Calculated properties

- aqueous conversion of [Hf(C6H4O2)2(H2O)3] (pentagonal bipyramidal, singlet, ligand bound by 4 phenolic O) to [Hf(C6H4O2)(C6H5O2)(OH)(H2O)2] (pentagonal bipyramidal, singlet, ligand bound by 3 phenolic O and 1 phenolic OH, protonated at coordinated phenolic O), balanced by liquid water; ligand, in any protonation state: catecholate: ωB97M-V/SMD//B3LYP-D4 with 12 explicit outer waters and a learned potential's vibrations (remark: not checked against measurements; unsure by about 10 kJ/mol) ΔG° at 25 °C 25.0 kJ/mol